Simulation summary

Compound & Space group & Case & Method & Remark & ΔEf [eV] \\
\hline
R8 Ge & R-3 & neutral germanium vacancy (v_Ge) (site 1 of 2), relative to the pure elements, supercell of 32 atoms & PBE & - & 1.23 \\
monoclinic AgCu7O4 & C2/m & neutral missing copper atom (v_Cu) (site 4 of 4), relative to the pure elements, supercell of 36 atoms & PET-OMat-S (machine-learned potential) & - & 0.57 \\
gamma-CuI & F-43m & neutral interstitial iodine (I_i), 32-atom simulation cell, I-rich chemical potentials & MS2 & doubtful: it includes the strain energy of another functional's geometry & 2.04 \\
Sn2SO3 & R-3m & neutral Sn vacancy (6-fold site), 24-atom cell, from the pure elements & SevenNet-0 (machine-learned potential) & - & 7.34 \\
PtZnGa2Al2 & R3m & neutral Pt-on-Ga antisite (4-fold site), 24-atom cell, from the pure elements & PBEsol & - & -0.58 \\
trigonal LaYO3 & P3m1 & neutral missing lanthanum atom (v_La), biaxially strained by +2% in the (0001) plane, supercell of 30 atoms, pure-element chemical potentials & PET-OMat-S+D3(BJ) (machine-learned potential) & - & 12.49 \\
ZrS2 & - & neutral missing zirconium atom (v_Zr) in a sheet, 36-atom simulation cell, S-rich chemical potentials & PW91 & doubtful: it includes the strain energy of another functional's geometry & 2.18 \\
rhombohedral InAlO3 & R32 & neutral missing indium atom (v_In), relative to the pure elements, supercell of 40 atoms & SevenNet-0+D3(BJ) (machine-learned potential) & - & 7.07 \\
triclinic Li4SiO4 & P-1 & neutral missing oxygen atom (v_O) (site 2 of 4), relative to the pure elements, supercell of 54 atoms & PBEsol & doubtful: it includes the strain energy of another functional's geometry & 6.16 \\
elpasolite Cs2NaYF6 & Fm-3m & neutral Cs vacancy, 30-atom cell, from the pure elements & PBE & - & 6.41 \\
WMoSe2Te2 & P-6m2 & neutral Te-on-Se antisite, 24-atom cell, from the pure elements & PET-OMAD-S (machine-learned potential) & doubtful: it includes the strain energy of another functional's geometry & 0.58 \\
Al2PAs & P-4m2 & neutral As vacancy, 32-atom cell, from the pure elements & r2SCAN & doubtful: it includes the strain energy of another functional's geometry & 4.28 \\
Mg2GeSiN4 & Pc & neutral Ge-on-Si antisite, 32-atom cell, from the pure elements & revTPSS & doubtful: it includes the strain energy of another functional's geometry & 2.63 \\
tetragonal MoO2 & - & neutral interstitial oxygen (O_i), 24-atom simulation cell, O-rich chemical potentials & revPBE & doubtful: it includes the strain energy of another functional's geometry & 0.63 \\
ilmenite NaSbO3 & R-3 & neutral missing antimony atom (v_Sb), relative to the pure elements, supercell of 40 atoms & SCAN & doubtful: it includes the strain energy of another functional's geometry & 12.55 \\
monoclinic Sc2TiSiO7 & Cm & neutral missing oxygen atom (v_O) (site 4 of 5), relative to the pure elements, supercell of 33 atoms & r2SCAN & doubtful: it includes the strain energy of another functional's geometry & 6.42 \\